At the PET-MAD level, the (010) face of Y2Ni2Bi (Cmmm) shows a MLIP molecular adsorption energy of H2O (MLIP-relaxed structures) of -0.79 eV.

According to PET-MAD, the (11-3) surface of HfCo3Si2 (C2/m) has a MLIP molecular adsorption energy of H2O (MLIP-relaxed structures) of -1.10 eV.

According to PET-MAD, the (211) face of Zr4PtGa (I422) has a MLIP molecular adsorption energy of H2O (MLIP-relaxed structures) of -1.23 eV.